Computed values

r2SCAN meta-GGA predicts that Zr3Cu4Ge2 (P-62m) (remark: without LO-TO splitting) has a highest Γ-point phonon frequency of 265 cm⁻¹.
r2SCAN meta-GGA predicts that GdNbO$_4$ (gadolinium niobium oxide) (#88) (remark: without LO-TO splitting) has a highest Γ-point phonon frequency of 803 cm⁻¹.